- IrMoO5 (Amm2), (010) surface, 5.9 Å film: PBE work function 5.50 eV